DFT results

Compound & System & Functional & Remark & Ta-N distance in the transition state (breaking bond) [Å] & Net Bader charge on the adsorbate in the transition state [e] & Zero-point correction to the forward barrier [eV] \\
\hline
reaction Ta((CH3)3CN)(N(CH3)2)* → Ta(N(CH3)2)* + (CH3)3CN* on Al-terminated Al3Ta(110) precovered with 17.2 Al per nm² & 1.4 nm² surface supercell & rev-vdW-DF2 & the barrier may be too high, as the path starts above the reactants' lowest state; the saddle has no imaginary mode on a rigid slab; the surface itself rearranges; a lower path, on which other bonds change too, may exist & 3.17 & -1.90 & -0.01 \\